Calculated properties

Crystal & Symmetry & Theory & Remark & Calculated band gap Eg [eV] \\
\hline
SrCuRuO6 & C2, #5 & DFT-r2SCAN & - & 0.1 \\
K2PbCdCl6 & P4mm, #99 & DFT-HSE06 & - & 3.4 \\
Sc2Ni3Pt3 & Pmmm & DFT-r2SCAN & - & 0.0 \\
CsCu2VBr8 & C2/m, #12 & DFT-HSE06 & - & 0.7 \\
PaRuP & P-6m2, #187 & DFT-HSE06 & - & 0.0 \\
BaTa4O11 & P6322, #182 & DFT-r2SCAN & - & 4.0 \\
TlAlW2O8 & P-3m1, #164 & DFT-HSE06 & - & 6.1 \\
KSrCdBr5 & C2/c, #15 & DFT-HSE06 & - & 4.6 \\
La2ScTaO7 & Imma & GW (G₀W₀@r2SCAN) & - & 5.6 \\
Mn(SO4)(OH)·2H2O & P21/c, #14 & DFT-HSE06 & - & 2.5 \\
Ti3NiZn2 & P4/mmm, #123 & DFT-r2SCAN & - & 0.0 \\
Cr2USe6 & C2/m & DFT-HSE06 & - & 0.0 \\
CsLi2ErI6 & R-3, #148 & DFT-HSE06 & 4f levels left out & 4.4 \\
ZrPt9Sb2 & P4/mmm, #123 & DFT-r2SCAN & - & 0.0 \\
NiPdCuSb & F-43m & DFT-HSE06 & - & 0.0 \\
SrRhH5 & Pbcm & DFT-HSE06 & - & 2.5 \\